First-principles data

With r2SCAN+rVV10, we obtain for tBuNH2 adsorbed on α-cristobalite SiO2(101) with 4.9 single silanols per nm² (coverage 0.61 per nm², intact) a net Bader charge on the adsorbate of 0.12 e and a vacuum level shift on adsorption of -0.44 eV.